| Compound | System | Functional | Remark | net Mo growth per cycle at 100 °C [atoms/nm²] | net Si growth per cycle at 100 °C [atoms/nm²] |
|---|---|---|---|---|---|
| thermal ALD of MoSi2 on Si-terminated tetragonal MoSi2(112) from Mo(N(CH3)2)4, then SiH3CH3 | doses: 10 Pa for 2 s then 100 Pa for 10 s, with 5 s purges | a mean-field microkinetic model on optB88-vdW//rev-vdW-DF2 (worse than guessing on published processes) | this model missed its lab check; growth from the precursor alone may be false; the model has no sink for the precursor's carbon, so any that stays limits growth; saturation is unsure, as dense layers rebuild the surface; no growth of MoSi2, with solid Si3N4 favoured; that may be false, as this functional puts deposition too far uphill | 0.00 | 0.00 |